First-principles data

Q: What does optB88-vdW give for Mn2Co3NiAu2N (space group Fmm2, no. 42) (remark: doubtful: it includes the strain energy of another functional's geometry)?
A: The Mn2Ni4Au2N–Mn2Co4Au2N mixing energy (I4/mmm endmembers as reference) is 5.919 meV atom⁻¹.

Q: What does BEEF-vdW give for Ni_In in Ti3InS6 (space group R-3, no. 148) (1-in-4 replacement)?
A: The density of states within about 0.4 eV of the Fermi energy is 0.576 states/eV per atom.

Task: estimate the DFT-HSE06 result for Pb_Ga in LaRhGa (space group P4/nmm, no. 129) (1-in-8 replacement).
Answer: density of states within about 0.4 eV of the Fermi energy 0.553 states/eV per atom

Task: estimate the PBEsol+DMFT result for Fe3Ga (space group Pm-3n, no. 223).
Answer: highest long-lived on-site d-electron moment in the paramagnetic (PM) phase 1.712 Bohr magnetons and largest instantaneous d-electron local moment 2.321 Bohr magnetons

Task: estimate the HISS result for the (010) face of Sc3Ga2N5 (space group Immm, no. 71) (6.7 Å thin film).
Answer: EA 2.30 eV

Q: What does PET-OMat-S (machine-learned potential) give for Ta12Os3Ru (space group I4/mmm, no. 139)?
A: The Voigt–Reuss–Hill shear modulus is 93.13 GPa, the VRH Young's modulus is 246.1 GPa, the highest zone-center phonon frequency of the computed cell is 192.6 cm⁻¹, the Ta3Ru–Ta3Os mixing energy (P4/mmm endmembers as reference) is -0.785 meV atom⁻¹, the VRH Poisson's ratio is 0.321 and the aggregate compressional wave velocity VP is 4.537 km/s.

Q: What does MS0 give for the (001) face of Cu4ZrS4 (space group I-42m, no. 121) (5.3 Å thin film)?
A: The E_vac − E_VBM is 5.27 eV.

Task: estimate the DFT-HSE06 result for Ba2RhAgN (space group P4/mmm).
Answer: cell volume per atom 25.4 Å^3/atom

Q: What does HISS give for a (100) film of SrInAlTe4 (about 12 Å thick (on the ordered crystal's own axes), with S for the outermost Te)?
A: The E_vac − E_VBM is 6.06 eV.

Task: estimate the revTPSS result for Ti6Ga2As (space group P-62m, no. 189).
Answer: density of states within about 0.4 eV of the Fermi energy 0.886 states/eV per atom

Q: What does OFR2 give for Pd (space group Fm-3m, no. 225)?
A: The density of states within about 0.4 eV of the Fermi energy is 1.794 states/eV per atom.

Task: estimate the DFT-PBEsol result for MgY3Ir2 (space group P4/mmm).
Answer: calculated electronic band gap 0.00 eV

Task: estimate the DFT-HSE06 result for neutral Va_Sc in Mg2Sc3Pd3 (space group P63/mcm, no. 193) (supercell size: 32 atoms).
Answer: density of states within about 0.4 eV of the Fermi energy 0.591 states/eV per atom

Q: What does DFT-PBEsol give for Ca2H3Cl (space group P-3m1, no. 164)?
A: The cell volume per atom is 13.5 Å^3/atom.

Q: What does DFT-PBEsol give for Zn_Ni (site 1 of 2) in T′-La4Ni3O8 (1-in-6 replacement) (remark: doubtful: the cells may be in different spin or electronic states, so their differences needn't come from the stated change)?
A: The substitution energy E_sub is -0.52 eV.

Q: What does r2SCAN+SOC give for Si3Ge2Sn (space group I-4m2, no. 119) (remark: doubtful: it includes the strain energy of another functional's geometry)?
A: The ΔEf is 0.07 eV atom⁻¹.